DFT results

Q: What does r2SCAN give for Ag4Sn (space group C2/m) (+2.4% biaxial strain in the (100) plane)?
A: The volume is 18.7 Å^3/atom.

Q: What does PBEsol give for CuAg9 (space group P4/m, no. 83) (+1.5% biaxial strain parallel to (100))?
A: The volume is 16.3 Å^3/atom.

Q: What does r2SCAN+rVV10 give for Tl2SnF2Cl4 (space group C2/m) (-2% biaxial strain in the (001) plane)?
A: The volume is 23.7 Å^3/atom.

Q: What does LDA give for In5RhHf (space group P4/mmm, no. 123) (under 1 GPa pressure)?
A: The volume is 20.2 Å^3/atom.

Task: estimate the GFN1-xTB (tight binding) result for B5N3As2 (space group Cm, no. 8) (-2% biaxial strain parallel to (001)).
Answer: volume 8.4 Å^3/atom

Q: What does r2SCAN give for WZrGe (space group P4/nmm, no. 129)?
A: The volume is 17.7 Å^3/atom.

Q: What does r2SCAN give for Sr2Ti2O5 (space group Pmmm)?
A: The volume is 13.3 Å^3/atom.

Task: estimate the r2SCAN result for La9Ni2Sn3 (space group P-3m1).
Answer: volume 31.0 Å^3/atom